We ran r²SCAN on a V_Al (q = 0) center (12-fold site) in BaPt4Al6 [P-6m2] (33-atom supercell) and found that its electronic density of states near the Fermi level (within about 0.4 eV) is 0.365 states/eV per atom.
We ran GGA-PBEsol on a V_N (q = 0) center (site 1 of 3) in HfNb5C3N3 [P3m1] (48-atom supercell) and found that its electronic density of states near the Fermi level (within about 0.4 eV) is 0.391 states/eV per atom.
When a neutral Pt vacancy (site 2 of 3) in Ba2Pt4NiGe3 [P-4m2] (30-atom cell) is calculated with vdW-DF3-opt2, the electronic density of states near the Fermi level (within about 0.4 eV) is 0.764 states/eV per atom.
When a Cd_Ag center in CrAg3Se4 [P-43m] (8.33% Cd-doped) is calculated with r²SCAN, the electronic density of states near the Fermi level (within about 0.4 eV) is 0.490 states/eV per atom, the spin polarization near E_F is 36.45 %, the net spin magnetic moment per cell is 5.672 μ_B and the largest local spin magnetic moment μ_spin is 2.251 μ_B.
We ran r2SCAN+D3(BJ) on As3Se2 [C2/m] (remark: doubtful: the cells may differ in a second way, such as a distortion that only some of them made, so their differences needn't come from the stated change) and found that its electronic density of states near the Fermi level (within about 0.4 eV) is 0.354 states/eV per atom.
We ran GGA-PBEsol on TiPt5P [P4/mmm] and found that its electronic density of states near the Fermi level (within about 0.4 eV) is 0.627 states/eV per atom.
When a Ge_Al center in TiPtAl [P63/mmc] (site fraction 1/12) is calculated with r2SCAN+SOC, the electronic density of states near the Fermi level (within about 0.4 eV) is 0.686 states/eV per atom.
When La6Ni6Au6Sn11Sb [Cmm2] is calculated with SCAN+rVV10, the electronic density of states near the Fermi level (within about 0.4 eV) is 0.385 states/eV per atom.
When Sc5SiS5 [C2/m] is calculated with rMS-RPBEl, the electronic density of states near the Fermi level (within about 0.4 eV) is 0.213 states/eV per atom.
We ran N12 on TaFeAs [Pnma] and found that its electronic density of states near the Fermi level (within about 0.4 eV) is 0.572 states/eV per atom.
We ran HSE06 on MgNi4As2 [P42/mnm] and found that its electronic density of states near the Fermi level (within about 0.4 eV) is 0.405 states/eV per atom.
When an Ag_Cu center (site 1 of 3) in PdCu5 [Cmmm] (site fraction 1/30) is calculated with r²SCAN, the electronic density of states near the Fermi level (within about 0.4 eV) is 0.293 states/eV per atom.
We ran r2SCAN-L on C54 TiSi2 [Fddd] and found that its electronic density of states near the Fermi level (within about 0.4 eV) is 0.369 states/eV per atom.
We ran GGA-PBEsol on a neutral W vacancy (site 2 of 2) in Ta3W2N5 [Amm2] (50-atom cell) and found that its electronic density of states near the Fermi level (within about 0.4 eV) is 0.239 states/eV per atom.
We ran rVV10 on a Cr_Ta center in 1T-TaS2 (11.1% Cr-doped) and found that its electronic density of states near the Fermi level (within about 0.4 eV) is 0.451 states/eV per atom, its spin polarization near E_F is -6.40 %, its net spin magnetic moment per cell is 2.239 μ_B and its largest local spin magnetic moment μ_spin is 2.319 μ_B.
We ran GGA-PBEsol on a V_Pt (q = 0) center (5-fold site) in Zr2RuPt3Si4 [P-4m2] (30-atom supercell) and found that its electronic density of states near the Fermi level (within about 0.4 eV) is 0.339 states/eV per atom.
When Hf2RuSi2 [C2/m] is calculated with GGA-PBEsol, the electronic density of states near the Fermi level (within about 0.4 eV) is 0.485 states/eV per atom.
We ran r2SCAN+SOC on a V_Mg (q = 0) center in MgAu3Cu [C2/c] (30-atom supercell) and found that its electronic density of states near the Fermi level (within about 0.4 eV) is 0.296 states/eV per atom.
When Au4Ag3Cd2 [C2/m] is calculated with r2SCAN+rVV10 (remark: doubtful), the electronic density of states near the Fermi level (within about 0.4 eV) is 0.245 states/eV per atom.
We ran r²SCAN on a Sb_Mn (q = 0) center (site 2 of 2) in Mn3Pd12Sb [P4/mmm] (32-atom supercell) and found that its electronic density of states near the Fermi level (within about 0.4 eV) is 0.600 states/eV per atom, its spin polarization near E_F is -8.43 %, its net spin magnetic moment per cell is 24.27 μ_B and its largest local spin magnetic moment μ_spin is 4.348 μ_B.
We ran GGA-PBEsol on a V_Te (q = 0) center (site 1 of 2) in La4AsTe3 [R-3m] (32-atom supercell) and found that its electronic density of states near the Fermi level (within about 0.4 eV) is 0.627 states/eV per atom.
We ran r²SCAN on Li2Ti2Pt2AlGa [P4mm] and found that its electronic density of states near the Fermi level (within about 0.4 eV) is 0.440 states/eV per atom and its energy relative to the composition-weighted average of LiTiPtGa and LiTiPtAl in their P4/nmm forms is 2.177 meV per atom.
When Ti3AlO [Cmcm] is calculated with GGA-PBEsol, the electronic density of states near the Fermi level (within about 0.4 eV) is 0.626 states/eV per atom.
When Y2NiGe2 [C2/m] is calculated with WC, the electronic density of states near the Fermi level (within about 0.4 eV) is 0.650 states/eV per atom.
When a Zr_Sc center in Sc2TiB6 [P-31m] (site fraction 1/12) is calculated with MS0, the electronic density of states near the Fermi level (within about 0.4 eV) is 0.244 states/eV per atom.
When B1 InP is calculated with HSE06, the electronic density of states near the Fermi level (within about 0.4 eV) is 0.419 states/eV per atom.
We ran LDA on a V_Ge (q = 0) center (site 2 of 4) in Sn7Ge4Si [P3m1] (36-atom supercell) and found that its electronic density of states near the Fermi level (within about 0.4 eV) is 0.222 states/eV per atom.
When a B_i (q = 0) center in Ta3Ru4Cu [Pmmm] (32-atom supercell) is calculated with r2SCAN+D3(BJ)-ATM, the electronic density of states near the Fermi level (within about 0.4 eV) is 0.506 states/eV per atom.
We ran r2SCAN+SOC on a V_Sb (q = 0) center in Ni5Ga2Sb [I4/mmm] (32-atom supercell) and found that its electronic density of states near the Fermi level (within about 0.4 eV) is 0.656 states/eV per atom.
When Ta2As3P [C2/m] is calculated with r2SCAN+SOC, the electronic density of states near the Fermi level (within about 0.4 eV) is 0.116 states/eV per atom.
We ran r²SCAN on a neutral Ag vacancy (site 3 of 4) in Ag5Cu3 [P-4m2] (32-atom cell) and found that its electronic density of states near the Fermi level (within about 0.4 eV) is 0.278 states/eV per atom.
When Al substituting for Pd (site 2 of 2) in D022 NbPd3 [I4/mmm] (1 in 27) is calculated with HISS, the electronic density of states near the Fermi level (within about 0.4 eV) is 0.392 states/eV per atom.